Calculated properties

Task: estimate the HSE result for TaNiSi (tantalum nickel silicide) (F-43m) (remark: without LO-TO splitting).
Answer: top optical phonon 312 cm⁻¹

Q: What does GGA-PBEsol give for Cu4Hg2SiGeS8 (Pm) (-1% uniaxial deformation along [100]) (remark: without LO-TO splitting)?
A: The top optical phonon is 496 cm⁻¹.